DFT results

Compound, Space group, System, Functional, Remark, Result
SnBiInTe4, -, "2D sheet, under an in-plane biaxial strain of +0.75%", DFT (LDA), -, "direction-averaged hole mass m_h (harmonic mean) 0.230 m₀; energy relative to the unstrained structure 0.872 meV atom⁻¹; average in-plane stress σ_2D (+ tensile, − compressive) 0.774 N/m"
Cd2V2O7, C2/m, -2.4% biaxial strain in the (001) plane, DFT-r2SCAN, -, direction-averaged hole mass m_h (harmonic mean) 2.164 m₀; energy relative to the unstrained structure 4.906 meV atom⁻¹; mean in-plane stress σ_∥ (positive = tensile) -2.202 GPa
PVO4, I41/a, -, PBE+U, doubtful, direction-averaged hole mass m_h (harmonic mean) 7.515 m₀
SiGe, I-4m2, -, DFT-PBE, -, direction-averaged hole mass m_h (harmonic mean) 0.121 m₀
InAl4P5, R3m, "[0001] axis strained by -3%, remaining dimensions unchanged", DFT-PBEsol, -, "direction-averaged hole mass m_h (harmonic mean) 0.375 m₀; energy relative to the unstrained structure 9.636 meV atom⁻¹; uniaxial stress (+ tensile, − compressive) -4.812 GPa"
PbAs2S4, Pnma, -, mBJ, doubtful, direction-averaged hole mass m_h (harmonic mean) 1.054 m₀
Mg3Zn5Se2Te6, R3m, -, DFT (LDA), -, direction-averaged hole mass m_h (harmonic mean) 0.291 m₀
Si5GeN8, Pm, "+1.5% (001) biaxial strain, out-of-plane dimension fixed", GFN1-xTB (tight binding), -, direction-averaged hole mass m_h (harmonic mean) 1.856 m₀; energy relative to the unstrained structure 6.746 meV atom⁻¹; mean in-plane stress σ_∥ (positive = tensile) 6.041 GPa
HfTi3O8, Cm, under 10 GPa pressure, DFT-PBE, -, direction-averaged hole mass m_h (harmonic mean) 1.532 m₀
Al4SbAs3, P-43m, -, LDA (VWN), -, direction-averaged hole mass m_h (harmonic mean) 0.173 m₀
In4GaAl2P7, R3m, at 1 GPa, DFT-PBEsol, -, direction-averaged hole mass m_h (harmonic mean) 0.231 m₀
YAl7N8, P3m1, -, MS2, -, direction-averaged hole mass m_h (harmonic mean) 1.126 m₀
Pb2HfSnO6, P4mm, -, DFT-r2SCAN, -, direction-averaged hole mass m_h (harmonic mean) 0.688 m₀
SnMoTeO8, P3m1, -, DFT-PBE, doubtful, direction-averaged hole mass m_h (harmonic mean) 3.346 m₀
InGa2AlO6, Cm, -, DFT-PBE, -, direction-averaged hole mass m_h (harmonic mean) 3.464 m₀
Al5YN6, P4/mmm, -, DFT-PBEsol, -, direction-averaged hole mass m_h (harmonic mean) 0.218 m₀